orthorhombic Ta2O5 (ditantalum pentoxide) (space group Pmmn), Y replacing Ta, 25% Y-doped; HISS; calculated widest band gap in the vicinity of the Fermi level 3.772 eV; calculated HOMO-LUMO energy gap ΔEHL 3.772 eV [expt.: undoped Ta2O5 (phase not stated): band gap 3.85 eV (crystalline)]
tetragonal Ta2W3 (101) (space group P4/mmm), film 12.5 angstroms in thickness; DFT (PBEsol); density of electronic states g(E) within roughly 0.2 eV on either side of the Fermi level 0.787 states/eV per atom